| formula | symmetry | case | functional | remark | result |
|---|---|---|---|---|---|
| 3C-SiC | F-43m | Ag on C's site, charge +3, no free-carrier scattering, 1e20 defects/cm³ | PBEsol (partly with r2SCAN force constants) + T-matrix and Boltzmann transport | the same calculation in r2SCAN missed its lab check on dopants that give free carriers; the defect's scattering is probably a little low; from a small supercell, whose images affect the defect strongly | phonon thermal conductivity at room temperature with mean free paths limited to 20 nm by boundary scattering 28.4 W m-1 K-1; phonon thermal conductivity at room temperature with mean free paths limited to 100 nm by boundary scattering 62.7 W m-1 K-1; phonon thermal conductivity at room temperature with mean free paths limited to 1000 nm by boundary scattering 110 W m-1 K-1 |
| ZnInGaO₄ | R3m, rhombohedral | La_In, direction-averaged, ordered cell, neutral charge state, n_def = 1×10^20 cm^-3 | HSE06 (partly with r2SCAN force constants) + T-matrix and Boltzmann transport | the same calculation in r2SCAN missed its lab check; the real, disordered material conducts heat much less well | κ_L (300 K, defect mass perturbation only) 25.1 W m-1 K-1; phonon thermal conductivity at room temperature with defect-induced force-constant changes but no mass difference 23.2 W m-1 K-1 |
| C | Fd3̄m, cubic | O_C, neutral charge state, spin moment 2 μ_B, defect density 1×10²⁰ cm⁻³ | r2SCAN + T-matrix and Boltzmann transport | this method missed its lab check; leaves out scattering by the defect's spin or reorientation | κ_L (300 K, defect mass perturbation only) 1990 W m-1 K-1; phonon thermal conductivity at room temperature with defect-induced force-constant changes but no mass difference 830 W m-1 K-1 |
| wurtzite AlN | P63mc | Fe on Al's site, charge +1, 4 unpaired electrons, no free-carrier scattering, 1e20 defects/cm³, averaged over directions | r2SCAN + T-matrix and Boltzmann transport | this method missed its lab check on dopants that give free carriers; the defect's scattering is probably a little low; leaves out scattering by the defect's spin or reorientation; sensitive to a small gap between the defect's levels | phonon thermal conductivity at room temperature with defect-induced force-constant changes but no mass difference 190 W m-1 K-1 |
| GaN | - | Ti_Ga, +1 charge state, 1 × 10²⁰ defects per cm³, excluding scattering by free carriers, isotropic average | PBEsol (partly with r2SCAN force constants) + T-matrix and Boltzmann transport | the same calculation in r2SCAN missed its lab check on dopants that give free carriers; the defect's scattering is probably a little low; from a small supercell, whose images affect the defect strongly | phonon thermal conductivity at room temperature with defect-induced force-constant changes but no mass difference 185 W m-1 K-1 |
| β-Ga2O3 | C2/m | Se on O's site, threefold (two octahedral Ga neighbors) O site, neutral, averaged over directions | HSE06 (partly with r2SCAN force constants) + T-matrix and Boltzmann transport | the same calculation in r2SCAN missed its lab check | lattice heat conductivity for 1 × 10¹⁷ defects per cubic centimetre at room temperature 16.2 W m-1 K-1; lattice component of the thermal conductivity at room temperature with 1 × 10¹⁸ defects per cm³ 16.2 W m-1 K-1; lattice thermal conductivity κ_l (300 K, 1e19 defects/cm³) 16.0 W m-1 K-1; 300 K lattice thermal conductivity at a defect density of 1E20 cm-3 14.3 W m-1 K-1; κ_ph (T = 300 K, n_def = 1 × 10²¹ cm⁻³) 9.11 W m-1 K-1 |
| β-Si₃N₄ | - | C_N, isotropic average, 1 × 10²⁰ cm⁻³ defects of charge -1 at the N(2c) site on the C_3 axis, excluding scattering by free carriers | HSE06 (partly with r2SCAN force constants) + T-matrix and Boltzmann transport | the same calculation in r2SCAN missed its lab check on dopants that give free carriers; the change in the bonds probably reaches beyond the atoms calculated; this method makes the pure crystal's conductivity far too high | κ_L (300 K, defect mass perturbation only) 203 W m-1 K-1 |
| sapphire (Al2O3) | - | Bi on Al's site, neutral, 1e20 defects/cm³, averaged over directions | r2SCAN + T-matrix and Boltzmann transport | this method missed its lab check; may not be converged in the phonon mesh | κ_L (300 K, defect mass perturbation only) 27.4 W m-1 K-1; phonon thermal conductivity at room temperature with defect-induced force-constant changes but no mass difference 31.4 W m-1 K-1 |